DFT results

Q: What does LDA give for Pb3Cd2S5 (space group I4/mmm) (+1.5% biaxial strain in the (100) plane) (remark: doubtful: the gap is so narrow that the bands may be inverted)?
A: The reciprocal of the direction-averaged inverse hole effective mass is 0.238 mₑ.

Task: estimate the WC result for Zn2MoO4 (space group C2/c) (remark: doubtful: the cell may not be fully relaxed).
Answer: reciprocal of the direction-averaged inverse hole effective mass 0.313 mₑ